Calculated properties

rev-vdW-DF2 gives a subsurface O interstitial at the Ir(211) stepped surface (O coverage of 1.4 atoms/nm², most favorable site 2.15 to 4.3 Å beneath the surface) a wavenumber ν̃ of the lowest of three localised oxygen vibrations in a static lattice of 596 cm-1, a middle of the three vibrational frequencies of O (host atoms fixed) of 629 cm-1 and a highest of the three vibrational frequencies of O (host atoms fixed) of 671 cm-1. rev-vdW-DF2 predicts that the transition state for diffusion of O into the Al-terminated γ-TiAl(110) surface (indices of the four-atom cell, the most weakly bound atom of an adsorbed layer of 10.2 O atoms/nm² (7 per cell), with the others left on the surface, between its most stable site up to 2.15 Å deep and that 2.15 to 5 Å deep) has a lower transverse-mode frequency of oxygen in the rigid-lattice approximation of 357 cm-1 and an O local vibrational mode (LVM) frequency, higher of two normal to the migration path, host frozen of 583 cm-1. rev-vdW-DF2 predicts that the transition state for inward diffusion of O at NiSi(010) with mixed Ni/Si termination (b < a < c, O at 1.7 atoms/nm², between the surface minimum and the lowest minimum down to 2.15 Å) (remark: a whole plane shifted sideways, so it may depend on the slab's size; rough, as the saddle is mainly a motion of other atoms) has a lower transverse-mode frequency of oxygen in the rigid-lattice approximation of 315 cm-1 and an O local vibrational mode (LVM) frequency, higher of two normal to the migration path, host frozen of 595 cm-1.